Simulation summary

Compound; Symmetry; Case; Theory; Remark; Result
gas-phase unimolecular decomposition of the MoBr(CO)₃ cation to Mo(CO)₃ + Br⁺; -; -; ωB97M-V//ωB97X-D3(BJ); not checked against measurements; dissociation energy at 0 K 6.71 eV
gaseous SiN⁻; -; singlet, anion of: silicon mononitride; ωB97X-D3(BJ); -; "zero-point energy 0.077 eV; harmonic wavenumber 1243 cm-1"
non-crystalline Ga₂O₃; -; "O atom (bonded to 3 Ga; 2.74 Å from the defect) at interstitial H (charge -1; as H on metal; nearest metals Ga at 1.6 Å, Ga at 1.9 Å, Ga at 2.8 Å, Ga at 2.9 Å and Ga at 2.9 Å)"; HSE06 on r2SCAN geometries; "such values missed their lab check; a learned potential made the glass; usually not the lowest form at this charge"; quadrupole coupling C_Q of ¹⁷O 5.18 MHz
HfCp2Cl2 adsorbed on Mo(110), with half a layer of O in threefold hollows (2×1); -; coverage 0.89 per nm², intact; rev-vdW-DF2; -; shortest bond from adsorbate Hf to surface O 2.17 Å
Ga–Sb bond cleavage in Ga(OH)₂(H₂O)-SbH₂ (a cluster model of GaSb) by HF in aqueous solution; -; 3 further explicit waters, etchant at 1 mol/L, a path on which the metal first binds the new group; ωB97M-V/SMD//B3LYP-D4; "this method missed its lab check; the metal has fewer neighbors than in many solids, so may react far more easily than its film; the metal may hold too few waters; ωB97M-V's barriers on metals are below measured ones"; "gas-phase electronic part of the Gibbs energy barrier at 25 °C 147.7 kJ/mol; continuum solvation part of the Gibbs energy barrier at 25 °C -28.7 kJ/mol; zero-point part of the Gibbs energy barrier at 25 °C -14.8 kJ/mol; thermal enthalpy part of the Gibbs energy barrier at 25 °C -3.3 kJ/mol; entropic (-TΔS) part of the Gibbs energy barrier at 25 °C 7.9 kJ/mol"
the reaction Al(acac)Cl* → Al(acac)* + Cl* on Al/Sc-terminated Al3Sc(111); -; acac: acetylacetonate; harmonic transition-state theory on optB88-vdW//rev-vdW-DF2; "the same calculation in rev-vdW-DF2 missed its lab check on barriers; an earlier saddle may be higher"; "log10 of the forward rate constant in s⁻¹ (200 °C) 9.5; log10 of the forward rate constant in s⁻¹ (300 °C) 10.1; log10 of the forward rate constant in s⁻¹ (400 °C) 10.6; log10 of the backward rate constant in s⁻¹ (300 °C, per site at unit coverages) 11.0"
5-atom gold cluster on the (111) surface of copper; -; unreacted with the surface; DFT-PBEsol; "the same calculation in r2SCAN+rVV10 missed its lab check; a larger cell may hold a lower, longer shape"; energy of the heaped or upright form less the flat-lying form 0.51 eV
gas-phase dissociative electron attachment e⁻ + HfCl3(OPh) → HfCl3⁻ + OPh; -; -; B2GP-PLYP-D3(BJ)//ωB97X-D3(BJ); "not checked against measurements; spin-contaminated"; thermochemical threshold energy at 0 K 3.56 eV
bilayer of GaSe-type In2SSe (Se-In-In-S from the bottom) on InSe sliding from AbbA BccB to AbbA CaaC stacking; -; sites lettered from the bottom, anions in capitals, strained to a common lattice; HSE06-D3(BJ) on r2SCAN+rVV10 geometries; not checked against measurements; "change in the electrostatic potential step (vacuum above minus below) 6.9 mV; switchable 2D polarization (half the magnitude of the change in the vertical dipole per area) 0.030 pC/m"
gaseous Rh(C5Me5); -; name: (pentamethylcyclopentadienyl)rhodium; ωB97M-V without VV10//ωB97X-D3(BJ); -; dipole moment 0.90 D
gaseous SF2Cl⁻; -; singlet, anion of: chlorodifluorosulfur; ωB97X-D3(BJ); -; "harmonic wavenumber (mode 1 of 6 in ascending order) 174 cm-1; harmonic wavenumber (mode 2 of 6 in ascending order) 226 cm-1; harmonic wavenumber (mode 3 of 6 in ascending order) 228 cm-1; harmonic wavenumber (mode 4 of 6 in ascending order) 371 cm-1; harmonic wavenumber (mode 5 of 6 in ascending order) 539 cm-1; harmonic wavenumber (mode 6 of 6 in ascending order) 782 cm-1"
bare W(110); -; reaction B2H6 → H* + B2H5* (dissociative adsorption), 1.13 nm² cell; r2SCAN+rVV10; other bonds change too; zero-point correction to the reaction energy (from the separated reactants to the product) -0.11 eV
elementary step CH₃C(CH₃)NH* → CH₃C(CH₃)N* + H* on the N-terminated (10-11) surface of ε-phase TaN; -; -; rev-vdW-DF2; not checked against measurements; reaction energy (each species adsorbed separately) -0.38 eV
borophosphosilicate glass (BPSG) with 3 B and 2 P atoms per 14 Si atoms (Si₂₈B₆P₄O₇₅ cell); -; reaction Si-O + H2 → Si-H + H-O of one molecule with one Si-O bond, at one 1.61 Å bond picked for a low transition state, with the attacked Si bonded to 4 O, and the leaving O to 2 Si at an angle of 149° to the bond; PBE0-D3(BJ) on r2SCAN+rVV10 geometries; "not checked against measurements; the glass is a bond-switching model"; energy of the molecule beside the bond before it reacts (relative to the free gas and the empty glass) 0.11 eV
Al adatom on Al-terminated D513 Ni2Al3(0001); -; ideal cut, lowest-energy termination; r2SCAN + transition-state theory with r2SCAN vibrations; "this method missed its lab check on pure metals' adatoms; uses lower magnetic states in which it wasn't relaxed; this ideal face wouldn't be stable in equilibrium"; log10 of the defect's own diffusion coefficient in cm²/s at 300 °C -8.0
Si; -; N–Zn complex (N_Si–Zn_Si), charge 0, spin 1/2, about Cs symmetry; PBEsol on HSE06 geometries; -; "net spin on all the N atoms 0.01 electrons; net spin on all the Si atoms 0.91 electrons; net spin on all the Zn atoms 0.08 electrons"
4H-SiC; P63mc; P on Si's site next to interstitial H, on the hexagonal site of Si, net spin 0 μB at charge +2 and 1 μB at charge +1, in a metastable form at charge +2; DFT-r2SCAN; "one charge is never the lowest (negative U); the pair isn't bound at some charges; one vibration describes it poorly; from an extrapolated curve; such values missed their lab check"; Huang Rhys factor (charge +1, from the geometry of charge +2) 14
bare RuO2(110); -; inhibitor layer of aniline (bound by aniline → C6H6N* + H*), 1.18 nm² cell; optB88-vdW//r2SCAN+rVV10; "r2SCAN+rVV10 missed its lab check on layers' densities and losses; another form of the layer is likelier; its electronic state is in doubt"; "reaction energy per added molecule (from 0 to 0.9 per nm²) -2.39 eV; reaction energy per added molecule (from 0.9 to 1.7 per nm²) -2.48 eV; reaction energy per added molecule (from 1.7 to 2.6 per nm²) -1.82 eV"
the gas-phase reaction TiCl3(OH) → TiCl2(OH) + Cl; -; -; a collision-limit estimate on CCSD(T)//PBE0-D3(BJ); not checked against measurements; "log10 of an upper bound on the high-pressure rate constant in s⁻¹ (200 °C) -24.7; log10 of an upper bound on the high-pressure rate constant in s⁻¹ (300 °C) -17.5; log10 of an upper bound on the high-pressure rate constant in s⁻¹ (400 °C) -12.4"
the gas-phase dissociative electron attachment e⁻ + TiCp(NMe2) → TiCp + NMe2⁻; -; -; r2SCAN-D4//ωB97X-D3(BJ); "not checked against measurements; a ground state's spin is unsure"; thermochemical threshold energy at 0 K 3.20 eV
gaseous Ir(C2H4)Cp; -; -; ωB97X-D3(BJ); -; dipole moment 1.53 D
isolated neutral Na–Sc diatomic system; -; lowest electronic state found, relative to the separate atoms; scalar-relativistic MP2; not checked against measurements; "interaction energy (2.6 Å apart) 0.722 eV; interaction energy (2.8 Å apart) 0.378 eV"
Cl substituting for Al at the Σ5 (210)[001] symmetric tilt grain boundary in CsCl-type NiAl; -; one solute atom per 0.73 nm²; DFT-PBEsol; not checked against measurements; segregation energy from a substitutional site in bulk NiAl (negative if bound) (most stable site) -1.83 eV
an O vacancy near the interface of amorphous SiO2 on monolayer MoS2; -; 2.5 Å into the amorphous SiO2 from interface 1, total charge 0, reaction: Si-Si + H2O → Si-OH + H-Si; RPBE + transition-state theory with a kT/h prefactor; "one path at one site in one model; the reactants have a lower arrangement; not checked against measurements"; "log10 of the zero-point-corrected forward rate per second (at 125 °C) 0.8; log10 of the zero-point-corrected forward rate per second (at 400 °C) 6.0"